Simulation summary

* TaMnNi6 (space group P4/mmm): PBEsol+DMFT maximum PM-phase persistent d-shell moment 3.631 μ_B, max. d-shell μ_inst 3.768 μ_B
* SnSSe (space group P63mc): TASK conduction-band effective mass 0.38 mₑ
* HfCrN (space group P4/nmm): rMS-RPBEl density of electronic states g(E) within roughly 0.2 eV on either side of the Fermi level 0.508 states/eV per atom
* Ti4NiAu3 (space group P4/mmm): MACE-MPA-0 (machine-learned potential) lowest zone-center optical phonon frequency (negative if imaginary) 43.03 1/cm
* CdMg3S4 (space group Pmm2): HSE06 ρ 2.790 g/cm3, nearest-neighbor distance averaged over all atoms 2.460 angstrom, a 4.045 angstrom, unit-cell edge length b 8.084 angstrom, lattice constant c 5.707 angstrom, S-site bond length averaged over the 4 nearest neighbours 2.475 angstrom
* CaGa2SSe3 (space group P1): r2SCAN V/N 26.0 Å³/atom
* InS (space group P6_3/mmc): DSH computed electronic band gap 1.93 eV [expt.: InS (β, orthorhombic, Pnnm): band gap 2.07 eV (indirect)]
* SnHg5S3TeSe2 (space group Cm): PBEsol V/N 23.9 Å³/atom
* CrTaN2 (space group Cm): MACE-MPA-0 (machine-learned potential) K_0 259 GPa
* BeAu2F4 (space group I-42m): HSEsol computed electronic band gap 0.76 eV
* Hf2Ir2Co2SnAl (space group P-4m2): SCAN net spin moment 0.38 μB/atom
* SbCl5 (space group P6_3/mmc), at a pressure of 0.5 GPa: r2SCAN+D4 (remark: doubtful) hole effective mass (harmonic mean over directions) 3.598 mₑ
* Fe2TeO6 (space group P4_2/mnm): rSCAN (remark: doubtful: it includes the strain energy of another functional's geometry) formation enthalpy -1.45 eV per atom
* Zr4ZnSnC2 (space group P-6m2): PET-OMat-S (machine-learned potential) elastic stiffness constant C44 51.66 GPa, Poisson's ratio ν_H in the Hill approximation 0.263, isotropic aggregate V_P 5.345 km/s, transverse acoustic velocity v_T in polycrystalline form 3.033 km/s, Debye temperature from elastic constants 385.4 K
* Lu2ZnSi (space group P4/mmm): TM (remark: doubtful) density of electronic states g(E) within roughly 0.2 eV on either side of the Fermi level 0.451 states/eV per atom
* Cu2HgGeSe2Te2 (space group C2): PET-MAD-S 1.6 (machine-learned potential) transverse acoustic velocity v_T in polycrystalline form 1.790 km/s, Debye temperature from elastic constants 201.8 K
* In2Al4As5Sb (space group P3m1), at a pressure of 4 GPa: HSE06 computed direct band gap 1.442 eV
* MnReB8 (space group P2/m), keeping the MnFeB8 lattice: HSEsol density of electronic states g(E) within roughly 0.2 eV on either side of the Fermi level 0.122 states/eV per atom, spin polarization near the Fermi level -16.27 %, maximum atom-resolved spin moment 0.680 μ_B
* VRh8 (space group I4/mmm): WC density of electronic states g(E) within roughly 0.2 eV on either side of the Fermi level 1.105 states/eV per atom
* Sc4AuAg2In (space group R-3m): PBEsol lowest zone-center optical phonon frequency (negative if imaginary) 40.12 1/cm
* AuAg6 (space group R-3m), at a pressure of 5 GPa: OFR2 density of electronic states g(E) within roughly 0.2 eV on either side of the Fermi level 0.268 states/eV per atom
* Mg2Zn3S2Se3 (space group Imm2), +1% biaxial strain in the (010) plane: HSE06 longest Mg bond length in the first coordination shell 2.567 angstrom, out-of-plane strain normal to (010) -0.746 %
* NiIn2O4 (space group Imma): mTASK maximum atom-resolved spin moment 1.729 μ_B
* Ni12Ag3Sn (space group P4/mmm): optB88-vdW net spin moment 0.26 μB/atom
* CrBiO3 (space group Pm-3m): RPA@r2SCAN (remark: not the ground state) formation enthalpy -1.62 eV per atom
* CaCe2O4 (space group Fd-3m): r2SCAN V/N 17.9 Å³/atom
* MnRh2TeO8 (space group P2/m): HSE06 net spin moment 0.25 μB/atom
* VNi (space group I4_1/amd): SevenNet-0 (machine-learned potential) (remark: without LO-TO splitting) highest optical phonon frequency at Γ 202 1/cm
* Nb8Ru (space group I4/mmm): LDA density of electronic states g(E) within roughly 0.2 eV on either side of the Fermi level 0.964 states/eV per atom
* Pb2Ge3O8 (space group C2/m): r2SCAN formation enthalpy -1.70 eV per atom
* Ti3AlC2 MAX phase, strained +1.5% in shear between [1-100] and [0001]: vdW-DF-cx density of electronic states g(E) within roughly 0.4 eV on either side of the Fermi level 0.326 states/eV per atom
* Co2Cu7 (space group P-31m): BLYP density of electronic states g(E) within roughly 0.2 eV on either side of the Fermi level 0.531 states/eV per atom, spin polarization near the Fermi level -35.60 %, maximum atom-resolved spin moment 1.464 μ_B